DFT results

* Cl2 Cs1 Cu1 F1 [I4/mmm]: r2SCAN+U+rVV10 computed minimum direct energy gap 0.89 eV
* Co2Ni9Zn [P4/mmm]: r2SCAN average Co Bader charge 0.23 e, average Ni Bader charge -0.08 e, average Zn Bader charge 0.30 e
* C9H10ClF2NPd [P-1]: r2SCAN+rVV10 modulus of the chlorine nuclear quadrupole coupling e²Qq/h 21.7 MHz, maximum chlorine nuclear quadrupole resonance (NQR) frequency 12.1 MHz
* Mg3IrPt2In3 [P-62m]: r2SCAN (remark: metallic, and in good metals electrons carry most of the heat) ratio of bulk modulus to shear modulus 3.33, longitudinal elastic wave velocity (vl) 3.27 km s⁻¹, shear wave velocity 1.51 km s⁻¹, vm 1.71 km s⁻¹, ΘD 192 K, lower limit of lattice thermal conductivity 0.50 W/(m K)
* Cs2 S1 Se2 Si1 [C2/m]: r2SCAN+rVV10 ratio of bulk modulus to shear modulus 2.27, longitudinal elastic wave velocity (vl) 2.64 km s⁻¹, shear wave velocity 1.39 km s⁻¹, vm 1.56 km s⁻¹, ΘD 141 K, lower limit of lattice thermal conductivity 0.28 W/(m K)
* Ca3 O6 Ta1 [C2/m]: r2SCAN theoretical density 4.83 g/cm³
* Mn1 Na2 S4 Sn1 [C2]: r2SCAN+rVV10 average Bader volume per Na atom 9.7 Å3, average Bader volume per Mn atom 13.8 Å3, average Bader volume per Sn atom 17.4 Å3, average Bader volume per S atom 33.0 Å3
* ScHfRh [P4/nmm]: r2SCAN abs(m_spin) on Sc (SOC) 0.35 μB, net μ_spin (SOC) 0.70 μB per formula unit